First-principles data

Compound & Space group & Case & Functional & Remark & Result \\
\hline
Ru2Nb3N5 & R-3m & at 9 GPa & PBE & - & cell volume per atom 10.1 Å3/atom \\
GeSb2Te4 (GST-124) & I-4m2, no. 119 & at 1 GPa & PBE & - & cell volume per atom 31.4 Å3/atom \\
ordered In0.25Al0.75As & Pm, no. 6 & at 0.5 GPa & PBEsol & - & lattice parameter a 6.687 angstrom; b-axis length 4.066 angstrom; c-axis length 7.043 angstrom; ρ_calc 4.296 g/cm³; ⟨d_NN⟩ 2.468 angstrom; mean bond length between the As site and its 4 nearest neighbours 2.498 angstrom \\
MgPbF6 & P4/mmm, no. 123 & at 3 GPa & PBE & - & theoretical band gap E_g 0.00 eV \\
ordered WSe0.5Te1.5 & - & isolated sheet, +3% uniaxial strain in its plane, at right angles to a shortest lattice vector & r2SCAN & without LO-TO splitting & highest Γ-point phonon frequency 263 cm^-1 \\
Ni5Zn4Sn & P4/mmm, no. 123 & - & PBE & - & theoretical band gap E_g 0.00 eV \\
CoRhNiAl3 & P3m1, no. 156 & - & PBEsol & - & cell volume per atom 12.2 Å3/atom \\
YSc3AlInN6 & Pmm2, no. 25 & +1.6% uniaxial strain along [100], other dimensions held & PBEsol & - & electron effective mass m* 0.36 mₑ \\